We ran rVV10 on Pt3TeSe5 (R3) and found that its bulk modulus K is 53 GPa. We ran r²SCAN+D4 on a neutral native S interstitial (S_i) in CdZn5S5Se (Cm) (36-atom cell, from the pure elements) and found that its formation enthalpy is 1.71 eV. When a neutral S vacancy (site 3 of 3) in WSn3S5Se3 (Cm) (24-atom cell) is calculated with hybrid DFT (HSE06), the electronic density of states near the Fermi level (within about 0.4 eV) is 0.013 states/eV per atom. When the (100) surface of BaAs3 (P21/c) (12.9 Å film) is calculated with DFT (PBEsol), the CBM depth below vacuum is 2.74 eV. We ran SevenNet-0 (machine-learned potential) on the (0001) surface of Ni3Sn-type La3Al (P63/mmc) (13.4 Å film) and found that its specific surface energy is 0.49 J/m2. When the (001) facet of NaCl-type thorium nitride (15.4 Å film) is calculated with HISS, the calculated band gap is 0.00 eV. When a Sb-for-Mg substitution (Sb_Mg) in MgVO3 (Cmcm) (12.5% Sb) is calculated with SCAN+rVV10, the M_tot per cell is 9 μ_B and the maximum atom-resolved spin moment is 1.557 μ_B. We ran DFT (PBEsol) on Nb2Mo2CN3 (P2/m) and found that its Debye temperature ΘD from the average sound velocity is 743.2 K. When a neutral In-site vacancy (V_In) in Au3Ag2In (P-6m2) (24-atom cell, from the pure elements) is calculated with DFT (PBEsol) (remark: doubtful), the formation enthalpy is -0.04 eV. When ZrTa2WC4 (R3m) is calculated with DFT (PBEsol), the elastic stiffness c33 is 562.8 GPa, the elastic stiffness c44 is 258.6 GPa, the Poisson's ratio (Voigt–Reuss–Hill average) is 0.230, the longitudinal wave velocity of the polycrystalline aggregate is 6.928 km s⁻¹, the transverse sound velocity vt of the polycrystalline aggregate is 4.102 km s⁻¹ and the Debye temperature ΘD from the average sound velocity is 606.1 K. We ran MS-PBEl on neutral antisite Zn on the In sublattice (Zn_In) in ordered Mg2.5Zn0.5In (C2/m) (32-atom cell) and found that its electronic density of states near the Fermi level (within about 0.4 eV) is 0.377 states/eV per atom. When rock-salt KCl (Fm-3m) is calculated with DFT (r2SCAN), the G_VRH is 10.40 GPa, the polycrystalline Young's modulus (Hill) is 26.42 GPa, the elastic stiffness c11 is 45.92 GPa, the elastic stiffness c12 is 5.77 GPa, the elastic stiffness c44 is 6.48 GPa and the Poisson's ratio (Voigt–Reuss–Hill average) is 0.270. In experiments on it, the shear modulus is 9.3 GPa, the Young's modulus is 25 GPa (cubic, 293 K, polycrystal average from single-crystal data), the C11 is 40.69 GPa (cubic, single crystal, 298 K), the C12 is 7 GPa (single crystal, ultrasonic), the C44 is 6.3 GPa (NaCl type, single crystal, 298 K) and the Poisson's ratio is 0.29 (rocksalt). When Re substituting for Sn in chalcopyrite CdSnP2 (I-42d) (1 in 10) is calculated with DFT (r2SCAN), the lattice parameter a is 5.907 angstrom, the c is 11.55 angstrom, the ⟨d⟩ from the doped site to its 4 NNs is 2.286 angstrom and the volume change per atom is -1.265 %. We ran DFT (PBEsol) on a neutral Cu interstitial in Sr2Cu3Se2O2 (I4/mmm) (36-atom cell, from the pure elements) (remark: doubtful: a missing or small moment may come from starting with too little spin, or none) and found that its formation enthalpy is 1.47 eV. When a neutral Cd-on-Pb antisite in Pb2CdSeTe2 (P-3m1) (24-atom cell) is calculated with hybrid DFT (HSE06), the calculated largest gap near EF is 0.609 eV and the calculated HOMO-LUMO gap is 0.609 eV. When SrLa2 (I4/mmm) is calculated with MACE-MPA-0 (machine-learned potential), the volume is 41.9 Å³/atom. We ran AM05 on Li3AlCu12 (Im-3m) and found that its electronic density of states near the Fermi level (within about 0.4 eV) is 0.309 states/eV per atom. We ran DFT (PBEsol) on Co2PtNi4 (Imm2) (remark: without LO-TO splitting) and found that its highest phonon wavenumber at q = 0 (without LO–TO splitting) is 275 cm^-1. When ordered Cd0.75Hg0.25S (Pm-3m) is calculated with hybrid DFT (HSE06) (remark: doubtful: it includes the strain energy of another functional's geometry), the formation energy referenced to the Fm-3m phases of CdS and HgS is 1.953 meV atom⁻¹. When a neutral P-site vacancy (V_P) in Ni7GaP2 (I4/mmm) (50-atom cell) is calculated with DFT (r2SCAN), the mean radial displacement of the defect's first coordination shell (positive outward) is -0.051 angstrom and the maximum atomic displacement in the host lattice is 0.083 angstrom. When Ti4Mo3 (C2/m) is calculated with PET-OMat-S (machine-learned potential), the ΔEf is -0.11 eV/atom. When Sn4AsSeS2 (P2/m) is calculated with HSE12, the electronic density of states near the Fermi level (within about 0.4 eV) is 0.293 states/eV per atom. We ran v2-sregTM on the (100) facet of CaMnIrGe2 (I-4m2) (6.0 Å film) and found that its electronic density of states near the Fermi level (within about 0.2 eV) is 0.486 states/eV per atom, its electron spin polarization in an energy window around EF is -0.63 % and its maximum atom-resolved spin moment is 3.431 μ_B. When a neutral native Ir interstitial (Ir_i) in Sc2Ir5P2 (P4/mmm) (36-atom cell) is calculated with N12, the electronic density of states near the Fermi level (within about 0.4 eV) is 0.396 states/eV per atom.